Simulation summary

Compound & Symmetry & Case & Theory & Remark & Result \\
\hline
In7N3P3As & Imm2 & - & PET-OMAD-S (machine-learned potential) & - & lowest zone-centre optic mode frequency (negative when imaginary) 36.69 cm-1 \\
Al4BiAs2 & P1 & - & PET-OMat-S (machine-learned potential) & - & ΔEf 0.0 eV per atom \\
ordered Mg0.2Cd0.4Hg0.4Te & I-4m2 & [001] axis strained uniaxially by +2% & HSE06 hybrid DFT & - & theoretical bandgap 1.0 eV \\
Rb2K2ZnP2 & R-3m & - & PET-OMat-S (machine-learned potential) & - & bulk modulus B0 15 GPa \\
ordered LiTaSe1.5S0.5 & P3m1 & - & CAM-B3LYP & - & theoretical bandgap 3.3 eV \\
ordered Cs1.5Rb0.5PdH2 & Amm2 & - & r2SCAN meta-GGA & - & mean atomic volume 26 Å3/atom \\
Ti2NbSb & Ama2 & (001)-plane biaxial strain: -2.25%, cell clamped out of plane & HSE06 hybrid DFT & - & theoretical bandgap 0.0 eV \\
Zr3Ir2Cu & Cmmm & [001] axis strained uniaxially by -3% & DFT (PBEsol) & - & D(E) averaged from about 0.2 eV below to about 0.2 eV above EF 0.702 states/eV per atom; uniaxial stress (+ tensile, − compressive) -2.405 GPa \\
double perovskite La2FeCoO6 & R-3 & - & SCAN & - & highest spin magnetic moment among all atomic sites 3.971 μ_B \\
La2Au6Al & P-3m1 & - & DFT (PBEsol) & - & D(E) averaged from about 0.2 eV below to about 0.2 eV above EF 0.445 states/eV per atom; GH 24.70 GPa; modulus of elasticity (Hill average) 68.81 GPa; single-crystal elastic constant C11 132.1 GPa; single-crystal elastic constant C12 80.82 GPa; single-crystal elastic constant C13 100.2 GPa \\
Lu5HfN6 & C2/m & - & r2SCAN meta-GGA & - & ⟨dNN⟩ (Lu site, 6-fold coordination) 2.364 Å \\
Fe4IrPdGe2 & P-4m2 & - & HSE03 & doubtful: it relaxed to a cell whose proportions differ from the given one's by over 8% & theoretical bandgap 0.0 eV \\
L12 Au3Cu & - & biaxially strained by -2% in the (110) plane & EAM (force field) & - & E(ε) − E(0) 6.861 meV atom⁻¹; average in-plane stress (tensile positive) -3.279 GPa \\
ordered In0.6Al0.4P & R3m & biaxially strained by -2% in the (11-20) plane & DFT (PBEsol) & - & mean atomic volume 23 Å3/atom \\
TiNbC2 & P4/mmm & - & LDA+SOC & - & D(E) averaged from about 0.2 eV below to about 0.2 eV above EF 0.330 states/eV per atom; average Fermi velocity 6.247 10⁵ m/s \\
ordered Mg0.25Hg0.25Zn0.5Te & Amm2 & - & PET-MAD-S 1.6 (machine-learned potential) & - & ΔEf -0.6 eV per atom \\